Simulation summary

r2SCAN+D3(BJ) predicts that HfZrBr8 (P2) has an energy of mixing ΔE_mix (reference states: ZrBr4 and HfBr4, both in space group P2/c) of -0.087 meV atom⁻¹.